Computed values

We ran DFT (r2SCAN) on the (100) surface of Nb2Au (P4/nmm) (5.0 Å film) and found that its specific surface energy is 2.15 J/m².
We ran SOGGA on a neutral Se-site vacancy (VSe) (site 2 of 2) in LaMn4Se8 (R-3m) (26-site supercell) (remark: doubtful: the cells may differ in a second way, such as a distortion that only some of them made, so their differences needn't come from the stated change) and found that its density of electronic states g(E) within roughly 0.4 eV on either side of the Fermi level is 0.711 states/eV per atom, its spin polarization around the Fermi energy is 0.18 %, its cell spin magnetic moment is 23.32 μ_B and its largest local magnetic moment (spin contribution) is 3.804 μ_B.
When a neutral Al-site vacancy (VAl) (7-fold site) in SrCu2Al3 (Cmcm) (24-site supercell) is calculated with DFT (r2SCAN), the density of electronic states g(E) within roughly 0.4 eV on either side of the Fermi level is 0.301 states/eV per atom.
When TiV (P4/nmm) is calculated with MEAM (force field), the atomic volume is 15.9 Å³/atom.
When the HfVGe (100) surface (P4/nmm) (14.6 Å thin film) is calculated with DFT (r2SCAN), the density of electronic states g(E) within roughly 0.2 eV on either side of the Fermi level is 0.604 states/eV per atom.
We ran SCAN+rVV10 on YFe2GeP (I4mm) and found that its density of electronic states g(E) within roughly 0.4 eV on either side of the Fermi level is 0.589 states/eV per atom.
We ran hybrid DFT (HSE06) on the (001) surface of Cr4SnS8 (F-43m) (5.0 Å film) and found that its conduction band minimum below the vacuum level is 4.77 eV.
When a neutral H interstitial in InAl5As5Sb (Cm) (36-atom cell, from the pure elements) is calculated with DFT (r2SCAN), the ΔEf is 1.45 eV.
When the In3AlN3P (010) surface (Cm) (7.1 Å thin film) is calculated with LAK, the conduction band minimum below the vacuum level is 3.88 eV.
When NbTi3O8 (C2/m) is calculated with DFT (r2SCAN), the density of electronic states g(E) within roughly 0.4 eV on either side of the Fermi level is 0.489 states/eV per atom.
We ran DFT (PBEsol) on a Hf-for-Ta substitution (HfTa) (14-fold site) in Ta5Al3 (Fmmm) (site fraction 1/20) and found that its ΔE_sub is 0.16 eV.
We ran HISS on Y2PtIn (P4/mmm) and found that its theoretical Eg is 0.00 eV.
When a Sr-for-K substitution (SrK) in RbKHgTe (F-43m) (site fraction 1/8) is calculated with M06-SX, the theoretical largest energy gap near the Fermi level is 1.929 eV and the largest local magnetic moment (spin contribution) is 0.016 μ_B.
When the KNaZnSe2 (001) surface (C2/c) (8.1 Å thin film) is calculated with HSE12s, the theoretical Eg is 2.83 eV.
When Sc2In3AlN6 (P2/m) is calculated with RS-DDH, the theoretical largest energy gap near the Fermi level is 1.750 eV and the theoretical E_gap (HOMO-LUMO) is 1.750 eV.
When a neutral Ta-site vacancy (VTa) (site 1 of 5) in ordered Ta7W0.5Mo0.5 (P4/mmm) (32-site supercell) is calculated with DFT (PBEsol), the density of electronic states g(E) within roughly 0.4 eV on either side of the Fermi level is 1.143 states/eV per atom.
We ran PET-OMat-S (machine-learned potential) on Y2ZrN3 (P-3m1) and found that its isotropic shear modulus μ (Hill approximation) is 132.5 GPa, its polycrystalline Young's modulus (Hill) is 319.4 GPa, its second-order elastic constant C11 is 352.8 GPa, its second-order elastic constant C12 is 91.34 GPa, its second-order elastic constant C13 is 95.38 GPa and its second-order elastic constant C33 is 356.2 GPa.
We ran HISS+SOC on the Ge3C2 (110) surface (Imm2) (8.1 Å thin film) and found that its theoretical Eg is 0.59 eV.
We ran AM05 on Cr substituting for Mn in MnCoB2 (Pmc21) (25% Cr) and found that its density of electronic states g(E) within roughly 0.4 eV on either side of the Fermi level is 0.909 states/eV per atom, its spin polarization around the Fermi energy is -3.92 %, its cell spin magnetic moment is 3.66 μ_B and its largest local magnetic moment (spin contribution) is 1.103 μ_B.
When Ba3Sr3Ir3AlGa2 (Cm) is calculated with optB86b-vdW (remark: doubtful: it includes the strain energy of another functional's geometry), the mixing enthalpy with respect to R3m BaSrIrGa and R3m BaSrIrAl is -1.524 meV/atom.
We ran PET-OMat-S (machine-learned potential) on Nb2RhAl3 (P63/mmc) and found that its bulk elastic modulus is 152 GPa.
We ran r2SCAN+SOC on the NbPtGe (010) surface (P21/m) (5.8 Å thin film) and found that its work function φ is 4.62 eV.
When the HfZrRuCo (110) surface (F-43m) (9.0 Å thin film) is calculated with DFT-LDA, the net magnetic moment μ is 0.00 μB/atom.
We ran DFT-LDA on a neutral Pd-site vacancy (VPd) in RuRh5Pd2 (I4/mmm) (32-site supercell) and found that its density of electronic states g(E) within roughly 0.4 eV on either side of the Fermi level is 1.337 states/eV per atom.